First-principles data

formula & space group & functional & volume [Å³/atom] \\
\hline
Hf3ZrO8 & P1 & MACE-MPA-0 (machine-learned potential) & 12 \\